First-principles data

crystal & space group & functional & remark & result \\
\hline
Mg$_{2}$BiN & No. 166 & r²SCAN & without LO-TO splitting & highest Γ-point phonon frequency 457 cm^-1 \\
Ag$_{2}$Au$_{2}$TeSe & No. 35 & optB88-vdW & doubtful: the cell and its end members may not have kept one structure & mixing energy relative to Ag$_{4}$TeSe and Au$_{4}$TeSe in the P4mm structure -36.27 meV/atom \\
Ba2CaSe3 & P-3m1 & HSE06 & - & computed min. direct gap 3.252 eV \\
Sn$_{4}$S$_{7}$Te & No. 160 & PET-OMat-S (machine-learned potential) & - & heat of formation -0.33 eV per atom \\
BaTiAs$_{2}$O$_{8}$ & No. 12 & vdW-DF2 & - & computed bandgap energy 2.15 eV \\
ZrNb$_{4}$VN$_{6}$ & No. 146 & LDA (VWN) & - & electronic DOS in a window of about ±0.4 eV centered on the Fermi energy 0.333 states/eV per atom \\
Ga$_{7}$PSb$_{6}$ & No. 119 & HSE06 & - & heat of formation -0.25 eV per atom \\
RbTlS & No. 156 & LDA & - & volume 31.3 A^3/atom \\